DFT results

Ni3ZnAl2 in P4/mmm, (110) surface, 6.1 Å film | HISS | density of states within about 0.2 eV of the Fermi level: 0.270 states/eV per atom
SbTe5 in P2/m, Sn substituting for Sb, 1 in 4 | optB88-vdW | density of states within about 0.4 eV of the Fermi level: 0.456 states/eV per atom